First-principles data

According to r2SCAN+rVV10, one N2 molecule in amorphous SiO2 (at one cell's lowest site, centred 3.4 Å from the nearest atom of the undisturbed glass, closest contact N to O 3.27 Å, at rest) (remark: a learned potential made the glass) has a harmonic wavenumber of the guest with the glass held still (highest mode) of 2490 cm-1, a harmonic wavenumber of the guest with the glass held still (2nd highest mode) of 80 cm-1, a harmonic wavenumber of the guest with the glass held still (3rd highest mode) of 60 cm-1, a harmonic wavenumber of the guest with the glass held still (4th highest mode) of 50 cm-1 and a harmonic wavenumber of the guest with the glass held still (5th highest mode) of 40 cm-1.